{"compound": "Cs2BaTiSe5", "space_group": "P2_12_12_1", "method": "DFT-HSE06", "calculated minimum direct band gap [eV]": 1.48, "calculated E_g^SOC [eV]": 1.46}
{"compound": "Ti2SeS2", "space_group": "Cc", "method": "r2SCAN+rVV10", "remark": "the magnetic order is undecided", "maximum local magnetic moment [Bohr magnetons]": 0.32, "J_s [T]": 0.00, "magnitude of the spin polarization at the Fermi level [%]": 0.00, "energy change from FM to the most stable non-FM ordering [meV per magnetic atom]": -3}
{"compound": "W7Mo8Co", "space_group": "Pm-3m", "method": "PBEsol+DMFT at 600 K with a fixed double counting, paramagnetic", "PM-state E_gap (DMFT) [eV]": 0.0, "DMFT mass enhancement": 1.54, "DMFT Sommerfeld coefficient per mole of formula units [mJ/(mol K²)]": 57.3, "max. local √⟨m_z²⟩ (DMFT) [Bohr magnetons]": 1.73, "max. long-lived local moment m_z (DMFT, PM phase) [Bohr magnetons]": 0.86}
{"compound": "LiCoAs", "space_group": "P4/nmm", "method": "DFT-r2SCAN", "maximum local magnetic moment [Bohr magnetons]": 0.84, "J_s [T]": 0.00, "magnitude of the spin polarization at the Fermi level [%]": 0.00, "energy change from FM to the most stable non-FM ordering [meV per magnetic atom]": -16}
{"compound": "VMoO5", "space_group": "Cc", "method": "r2SCAN+U", "maximum altermagnetic spin splitting [eV]": 0.07, "average altermagnetic spin splitting [eV]": 0.019, "energy of the lowest non-altermagnetic order relative to the lowest altermagnetic order [meV per magnetic atom]": 0.2}
{"compound": "K2Nb3SbO11", "space_group": "P1", "method": "DFT-r2SCAN", "G [GPa]": 63, "Young's modulus of elasticity [GPa]": 168}
{"compound": "Sc4B3Bi", "space_group": "P321", "method": "DFT-r2SCAN", "ΔH_f [eV atom⁻¹]": -0.6}
{"compound": "LaCoN", "space_group": "P4_2/mmc", "method": "DFT-r2SCAN", "density [g/cm^3]": 7.05, "formation energy ΔE_cp relative to the most competing phases [meV atom⁻¹]": 172, "E_coh per atom [eV atom⁻¹]": 5.33, "D(E_F) [per eV per atom]": 0.26}
{"compound": "ScSb3Te6", "space_group": "P-1", "method": "r2SCAN+rVV10", "volume [Å3/atom]": 32}
{"compound": "Ba4SnC3", "space_group": "C2/m", "method": "DFT-r2SCAN", "density [g/cm^3]": 4.50, "formation energy ΔE_cp relative to the most competing phases [meV atom⁻¹]": 14, "E_coh per atom [eV atom⁻¹]": 4.64}
{"compound": "GdMo16O44", "space_group": "P1", "method": "r2SCAN+U", "G [GPa]": 28, "Young's modulus of elasticity [GPa]": 66}
{"compound": "SrHI", "space_group": "P4/nmm", "system": "(001) slab", "method": "DFT-r2SCAN", "ionization potential [eV]": 6.6}
{"compound": "MgZr3N4", "space_group": "I4/mmm", "method": "DFT-r2SCAN", "G [GPa]": 173.3, "Young's modulus of elasticity [GPa]": 419}
{"compound": "Ti2FeCoSi", "space_group": "P4/nmm", "method": "DFT-r2SCAN", "net magnetization [μB per atom]": 0.1}
{"compound": "brannerite-type MnV2O6", "method": "r2SCAN+U", "compression modulus [GPa]": 79}
{"compound": "MgPd5P4", "space_group": "P2/c", "method": "r2SCAN+rVV10", "calculated E_g [eV]": 0.0}